D022 VNi3 was studied in optPBE-vdW, where its computed E_gap equals 0.0 eV.

AgAsSe2 [R3m] was studied in DFT-LDA, where its ΔHf equals 0.0 eV/atom. As measured, AgAsSe2 (phase not stated) has a formation enthalpy of -54.4 kJ/mol (298 K, EMF).